## H2 adsorbed on the (111) face of iridium already covered with 1.2 cyclopentadienyl ligands per square nanometer, supercell area of 1.61 nm²
rev-vdW-DF2 results
remark: this method missed its lab check on clean surfaces
adsorption energy (negative if bound): -0.09 eV